compound  theory  remark  thermochemical threshold energy at 0 K [eV]
the gas-phase dissociative electron attachment e⁻ + SFCl → SCl + F⁻  CCSD(T)//ωB97X-D3(BJ)  not checked against measurements  0.14
gas-phase electron-impact dissociative ionization e + SbFCl2 → SbCl2⁺ + F + 2e  B2GP-PLYP-D3(BJ)//ωB97X-D3(BJ)  not checked against measurements  12.87